Computed values

Compound & Case & Functional & Remark & Result \\
\hline
H_i in a-InGaZnO$_4$ (quench rate 3 K/ps) & mean across sites & HSE06 & a learned potential made the glass; not checked against measurements; in r2SCAN it would probably ionise first at some sites & minimum single-hop migration barrier of H among metal sites, q = -1 0.69 eV \\
an O vacancy in amorphous In-Ga-Zn oxide (In:Ga:Zn = 1:3:2) & mean over sites & DD-PBE0 & a learned potential made the glass; not checked against measurements & lowest single-hop vacancy migration barrier, charge +2 0.67 eV \\